When LiCdSn in P6₃/mmc is calculated with revPBE+D3(BJ) (remark: doubtful: it includes the strain energy of another functional's geometry), the E_form is -0.16 eV/atom.
We ran PBE+D3(BJ) on InBN₂ in P4̄m2 (remark: without LO-TO splitting) and found that its maximum zone-center phonon frequency (no LO-TO splitting) is 882 1/cm.
We ran DFT (PBEsol) on Ti₂Si₃C₅ in P3m1 (external pressure of 10 GPa) and found that its unit-cell edge length a is 3.120 Å, its length of lattice vector c is 12.81 Å, its calculated density is 3.691 g/cm3, its mean NN distance is 1.891 Å, its min. Si–1NN distance is 1.835 Å and its longest Si–X distance (X = first-shell neighbor) is 1.897 Å.
We ran DFT (PBEsol) on Sc₂TaNbRu₄Si₄ in Pm (under +3.38% shear between [001] and [100]) and found that its DOS within ~0.4 eV of E_F is 0.579 states/eV per atom.